Computed values

crystal & symmetry & theory & heat of formation [eV/atom] \\
\hline
monoclinic Ba4SbP & C2/c, monoclinic & r²SCAN+rVV10 & -1.05 \\
monoclinic BaBSe3 & P21/c, monoclinic & r²SCAN+rVV10 & -1.06 \\
tetragonal CrCuAl2 & P4/mmm, tetragonal & r2SCAN meta-GGA & -0.18 \\
orthorhombic K2MgS2 & Ibam, orthorhombic & r²SCAN+rVV10 & -1.52 \\
cubic ScCoPdZn & F-43m, cubic & r2SCAN meta-GGA & -0.46 \\
tetragonal Ti2Ir2In & P4/mbm, tetragonal & r2SCAN meta-GGA & -0.75 \\
La4AuAsTe2 & P2/m & r²SCAN+rVV10 & -1.57 \\
Cs2Mn3S4 & Ibam & r²SCAN+rVV10 & -1.34 \\